DFT results

- Pd2GeSi (Pm, No. 6): PET-OMat-S (machine-learned potential) cell volume per atom 15.3 Å3/atom